First-principles data

According to B3LYP, ZrVS4 (Pc) (spins ferromagnetic) has a total magnetic moment per atom of 0.17 μB per atom.